Calculated properties

| Formula | Space group | System | Theory | Result |
|---|---|---|---|---|
| tetragonal Ru2PtNi2Al5(110) surface | #123 | 4.3 Å film | r²SCAN | E_surf 1.96 J/m^2 |
| monoclinic Mg2GeSiN4 | #7 | - | PBE | atomic volume 11.4 Å3/atom |